Computed values

Formula  Symmetry  Method  Remark  Result
intermetallic RhPt₂Cu₄Ni  I4/mmm  HSE06  -  mean density of states in a window of roughly ±0.2 eV centred on EF 0.599 states/eV per atom
Si4H11NO2Te  Pmn21  r2SCAN+D3(BJ)  -  heat of formation -0.1 eV per atom
LiGeBiSe₃  P3m1  GAM  -  lowest zone-centre optic mode frequency (negative when imaginary) 26.89 1/cm; average electronic part of the relative permittivity 11.84; directionally averaged long-wavelength refractive index 3.441
La₂SmO₄Cl  P4/mmm  r2SCAN  without LO-TO splitting  top zone-centre optical mode 540 1/cm